Simulation summary

Compound & System & Functional & Remark & Reaction energy with each species adsorbed separately [eV] \\
\hline
reaction Ru(cod)* → Ru(cyclo[CCH2CH2CHCHCH2CH2CH])* + H* on Ru(0001) & cod: 1,5-cyclooctadiene & rev-vdW-DF2 & this method puts whole depositions too far uphill & -0.49 \\
O-transfer step from adsorbed MoO$_2$F$_2$ to the Mo(321) surface, MoO$_2$F$_2$* → MoOF$_2$* + O* & - & rev-vdW-DF2 & this method puts whole depositions too far uphill & -0.29 \\